Task: estimate the HSE06-D3//r2SCAN+rVV10 result for octafluorocyclobutane adsorbed on α-quartz SiO2(0001) with 9.7 geminal silanols per nm² (coverage 0.70 per nm², intact) (remark: the same calculation in r2SCAN+rVV10 missed its lab check).
Answer: adsorption energy (negative if bound) -0.24 eV

Task: estimate the HSE06 on r2SCAN+rVV10 geometries result for a freestanding HfO2 membrane with (010) faces and 3 cation layers, derived from the monoclinic P21/c polymorph (bare) (remark: not checked against measurements; it may have no barrier to the lower form; only metastable; the k-mesh can miss a band edge).
Answer: electron affinity (from the bulk band edge, mean of both faces) 3.25 eV

Task: estimate the DFT-r2SCAN result for an O atom (bonded to 2 In, 1 Ga and 1 Zn; 3.42 Å from the defect) at an O vacancy (charge 0; the missing O was bonded to 2 In and 1 Zn; nearest metals Zn at 1.7 Å, In at 1.8 Å, In at 2.2 Å, Zn at 2.7 Å and Zn at 3.1 Å) in amorphous InGaZnO4 (a-InGaZnO4) (remark: such values missed their lab check; a learned potential made the glass).
Answer: quadrupole coupling C_Q of ¹⁷O -2.69 MHz and field-gradient asymmetry η 0.13

Q: What does a mean-field microkinetic model on RPBE//rev-vdW-DF2 (worse than guessing on published processes) give for thermal ALD of molybdenum on Mo(110) with MoOF4 as the precursor, followed by CH3CH2I and then H2 (doses: 10 Pa for 2 s then 100 Pa for 10 s then 100 Pa for 10 s, with 5 s purges) (remark: this model missed its lab check; saturation is unsure, as dense layers rebuild the surface; near this end, etching may be this functional's error)?
A: The highest temperature of the ALD window (scanned from 50 to 400 °C) is 375 °C.

Q: What does rev-vdW-DF2 give for the ligand dissociation step on Ru(0001) (SiHOC(CF3)(CHC(CF3)(O))* → hfac* + SiH*) (hfac: hexafluoroacetylacetonate)?
A: The O-Si distance in the transition state (breaking bond) is 2.67 Å, the magnitude of the transition state's imaginary frequency (rigid slab) is 23 cm-1, the net Bader charge on the adsorbate in the transition state is -0.82 e and the zero-point correction to the forward barrier is -0.03 eV.